Calculated properties

- NiCu [#187]: PBE mean magnitude of the group velocity on the Fermi surface 3.475 10⁵ m/s
- NiAs-type NiS: PBE (remark: doubtful) mean magnitude of the group velocity on the Fermi surface 3.486 10⁵ m/s
- ZrMoP2 [#187]: PBE mean magnitude of the group velocity on the Fermi surface 2.700 10⁵ m/s
- InGaNAs [#160]: PW91 (remark: doubtful) mean magnitude of the group velocity on the Fermi surface 3.692 10⁵ m/s